Calculated properties

## Ge₂SeTe, nanosheet
LDA results
directionally averaged hole effective mass (harmonic mean): 0.122 m₀